Calculated properties

According to rVV10, HfSnPt2Se8 (space group P2/m) (+1.2% uniaxial strain parallel to [100]) (remark: without LO-TO splitting) has a highest phonon wavenumber at q = 0 (without LO–TO splitting) of 217 cm^-1.
At the hybrid DFT (HSE06) level, SrNiSO6 (space group P312) shows a formation energy of -1.44 eV per atom.